DFT results

Q: What does r²SCAN give for tetragonal Ca2 Ge4 Ir3 Mg1 (P-4m2)?
A: The calculated fundamental gap including spin–orbit effects is 0.00 eV.

Task: estimate the r²SCAN result for tetragonal B1 La1 Pt1 Rh2 (P4/mmm).
Answer: calculated fundamental gap including spin–orbit effects 0.00 eV

Task: estimate the r²SCAN result for tetragonal Ag1 O2 Ra1 (P4/mmm).
Answer: calculated fundamental gap including spin–orbit effects 0.00 eV

Q: What does r²SCAN give for rhombohedral Ca3 Pt8 Y1 (R3m)?
A: The calculated fundamental gap including spin–orbit effects is 0.00 eV.

Q: What does r²SCAN give for Ta6NbMo (Cmmm)?
A: The calculated fundamental gap including spin–orbit effects is 0.00 eV.

Q: What does r²SCAN give for orthorhombic Hf1 Sc1 Zn3 (Cmcm)?
A: The calculated fundamental gap including spin–orbit effects is 0.00 eV.

Task: estimate the HSE06 result for monoclinic Nb2 Te3 (C2/m).
Answer: calculated fundamental gap including spin–orbit effects 0.00 eV

Q: What does r²SCAN give for orthorhombic Pt1 Sr2 Zn1 (Amm2)?
A: The calculated fundamental gap including spin–orbit effects is 0.00 eV.

Q: What does r²SCAN give for hexagonal Au1 Pb1 Pr1 (P63/mmc) (remark: 4f levels left out)?
A: The calculated fundamental gap including spin–orbit effects is 0.00 eV.

Task: estimate the r²SCAN result for Ba2MgSn7 (P-4m2).
Answer: calculated fundamental gap including spin–orbit effects 0.00 eV

Q: What does HSE06 give for orthorhombic Ta1 Te3 (Cmcm)?
A: The calculated fundamental gap including spin–orbit effects is 0.00 eV.

Q: What does HSE06 give for GaHfTe (P4/nmm)?
A: The calculated fundamental gap including spin–orbit effects is 0.00 eV.

Task: estimate the r²SCAN result for orthorhombic La3 Pd4 Sb4 (Immm).
Answer: calculated fundamental gap including spin–orbit effects 0.00 eV

Q: What does r²SCAN give for Eu5Sn3H (I4/mcm)?
A: The calculated fundamental gap including spin–orbit effects is 0.00 eV.

Task: estimate the r²SCAN result for Sr2Pd4AuAs3 (P-4m2).
Answer: calculated fundamental gap including spin–orbit effects 0.00 eV

Q: What does r²SCAN give for CuAu6Sn (P4/mmm)?
A: The calculated fundamental gap including spin–orbit effects is 0.00 eV.